DFT results

compound & system & functional & remark & Ea(from adsorbed state, 250 °C) in the Arrhenius rate law [eV] & log10 of the first-order rate constant for reaction of the adsorbed species, in s⁻¹, at 250 °C & decadic logarithm of the reverse reaction rate constant, k in s⁻¹, at 250 °C & log10 γ (γ = reaction probability per collision) at 250 °C \\
\hline
SiOCH model surface of methylated a-SiO2 (2.8 Si-CH3/nm², 1.4 OH/nm²) & reaction C2H3O2* + N2H4 → AcOH + NHNH2* at a full inhibitor layer of acetic acid (bound by AcOH + OH* → C2H3O2* + H2O; 0.7 per nm²), 10 Pa gas pressure, 1.45 nm² cell & transition-state theory on HSE06-D3(BJ)//r2SCAN+rVV10 & r2SCAN+rVV10 missed its lab check on layers' densities and losses; a higher saddle may lie on the way; one patch of a glass that a learned potential made; the slab may have a lower form & 0.71 & 5.8 & 9.1 & -7.7 \\